[MACE-MPA-0 (machine-learned potential)] Bi4Se4ICl3 (Pm): cell volume per atom = 32.9 Å³ per atom
[r²SCAN] W2IrRhNi8 (P-4m2): cell volume per atom = 11.6 Å³ per atom
[r²SCAN] Cs2SnPbBr6 (P4/m): cell volume per atom = 40.0 Å³ per atom
[r2SCAN+SOC] rhombohedral CuAg3Al3 intermetallic (R3): cell volume per atom = 15.5 Å³ per atom
[PBEsol] orthorhombic Nb2CN (Imm2): cell volume per atom = 10.9 Å³ per atom
[r²SCAN] tetragonal zirconium silicide Zr8Si (I4/mmm): cell volume per atom = 21.7 Å³ per atom
[PET-OMat-S (machine-learned potential)] triclinic Sr2Ni3Pd3Sn intermetallic (P1): cell volume per atom = 19.0 Å³ per atom
[GAM] Sr2OTe (Cmcm): cell volume per atom = 30.1 Å³ per atom